We ran HSE06 on r²SCAN+rVV10 geometries on a one-layer CuSbP₂S₆ sheet adopting the CuInP₂S₆ structure (uniform P reversal, clamped lattice) (remark: not checked against measurements; not at this method's own saddle) and found that its switching barrier is 193.23 meV per 10-atom cell.